Computed values

| Crystal | Space group | Method | Remark | Difference in energy of adsorption (H minus N) at the GGA-RPBE level [eV] |
|---|---|---|---|---|
| Ti2Re | #164 | RPBE | +1.63 eV on another face | 1.238 |
| Ti6GaC4 | #63 | RPBE | +0.84 eV on another face | 1.114 |